Simulation summary

rev-vdW-DF2 gives the Mo(110) surface reaction step AlH3Cl(s) + MoCl4(s) → MoHCl4(s) + AlH2Cl(s), with (s) denoting an adsorbed surface species (remark: this method puts whole depositions too far uphill; a bond is so stretched that an adsorbate may be little more than its pieces) a Δ_rE for separately adsorbed species of 0.58 eV.
RPBE//rev-vdW-DF2 gives the surface step AlH2(N(CH3)3)* → AlH(N(CH3)3)* + H* on the Ru(0001) surface (remark: this method puts whole depositions too far uphill) a Δ_rE for separately adsorbed species of -0.03 eV.